{"compound": "NiMgZn2", "space_group": "#123", "method": "PET-OMat-S (machine-learned potential)", "lowest optical phonon at the zone centre (negative if imaginary) [cm⁻¹]": 130.8}
{"compound": "Cu2CN2", "space_group": "#139", "method": "WC", "hole mass (harmonic mean over directions) [m_e]": 0.835, "shear modulus (Hill average) [GPa]": 24.58, "Young's modulus (Hill average) [GPa]": 68.88, "elastic constant C11 [GPa]": 141.5, "elastic constant C12 [GPa]": 77.40}